DFT results

r2SCAN run on MoZrTi2O8 (space group P422), at 4.5 GPa finished: magnetic moment = 0.17 μB per atom
HLE16 run on Ba₃NiO₄ (space group R3̄c), (0001) biaxial strain, ε = +1% finished: magnetic moment = 0.25 μB per atom
rVV10 run on C₈H₂₄Cl₂CuN₄O₈ (space group P1̄) finished: magnetic moment = 0.02 μB per atom
OFR2 run on Nb₃Mn₅Co₃Zn (space group P3m1), uniaxial strain ε = +0.75% along [0001] finished: magnetic moment = 0.16 μB per atom